Computed values

| compound | space group | system | functional | remark | result |
|---|---|---|---|---|---|
| surface reaction RuH(PF2)2(PF3)_ads → RuH(PF2)2_ads + PF3_ads over Ru(0001) | - | - | r2SCAN+rVV10//rev-vdW-DF2 | this method puts whole depositions too far uphill | energy of reaction with all species adsorbed separately 0.02 eV |
| Ti-doped polar orthorhombic HfO2 (Pca2₁) with Ti on 6.25% of cation sites | - | (001) growth plane, -3% biaxial strain, disorder represented by a single quasi-random Hf30Ti2O64 supercell | r2SCAN+rVV10 | - | unit-cell volume per cation site 31.50 Å3; average anion off-centering along the polar direction, relative to the fluorite sites 0.310 Å; half the trace of the in-plane stress tensor (tensile positive) -16.1 GPa |
| gaseous Ge(NCO)4 | - | - | PBE0-D3(BJ) | - | Ge-N bond length (central atom to ligand) 1.795 Å; intrinsic atomic orbital charge on the central Ge 1.55 e; net atomic charge of the central germanium atom by Bader partitioning 2.41 e |
| rutile GeO2 | No. 136 | Al at the Ge position (AlGe), global-minimum configuration found for each charge state | DD-r2SCAN | not checked against measurements | lowest eigenvalue of the elastic dipole tensor in charge state -1, with the Fermi level at the VBM (positive for lattice expansion) -1.8 eV; elastic dipole P_mid (intermediate eigenvalue, positive for outward expansion of the crystal), charge -1, EF = VBM -0.7 eV; P_max(q = -1, EF = E_VBM), largest eigenvalue of the elastic dipole tensor (positive = expansion) 2.4 eV |
| gas-phase dissociative electron attachment e⁻ + Hnacnac → CH3NC(CH3)CHCCH3⁻ + NHMe | - | parent molecule: N,N'-dimethyl-2,4-pentanediimine (enamine) | PBE0-D3(BJ)//ωB97X-D3(BJ) | not checked against measurements | 0 K thermochemical limit for the reaction 3.32 eV |
| the gas-phase dissociative ionization e⁻ + CHF2CF2CH2F → CHF2CFCH2F⁺ + F + 2 e⁻ | - | parent molecule: 1,1,2,2,3-pentafluoropropane | B2GP-PLYP-D3(BJ)//ωB97X-D3(BJ) | this method's mean absolute error is over its lab check's limit | 0 K thermochemical limit for the reaction 13.68 eV |
| isolated neutral Zr–Ag atom pair | - | CM-frame energies, classical scattering off the repulsive wall of the lowest electronic state found | scalar-relativistic CCSD(T) | not checked against measurements | momentum-transfer cross section at 100 eV 4.80 Å²; momentum-transfer cross section at 300 eV 3.10 Å²; momentum-transfer cross section at 1000 eV 1.79 Å²; momentum-transfer cross section at 3000 eV 0.956 Å² |
| Ta2Si | I4/mcm | - | TASK | not checked against measurements | product of bulk resistivity and electron mean free path for current along a, with constant mean free path 17.5 ×10⁻¹⁶ Ω m²; ρλ along the c axis at constant λ 13.5 ×10⁻¹⁶ Ω m²; direction-averaged ρ₀λ product (constant mean free path approximation) 15.9 ×10⁻¹⁶ Ω m² |